| crystal | system | method | remark | +1/0 trap level above the silicon valence band edge [eV] | Ec − E(+1/0), Si [eV] | Et − Ev (+1/0), a-SiO2 [eV] | energy from the +1/0 transition level up to the amorphous SiO2 CBM [eV] |
|---|---|---|---|---|---|---|---|
| near-interface O vacancy in SiO2/Si(110) | interface 1, depth 0.2 Å into a-SiO2, 2 silicon neighbors | HSE06 | one site in one model; one charge is only metastable; this method missed its lab check | -1.62 | 2.75 | 1.91 | 5.56 |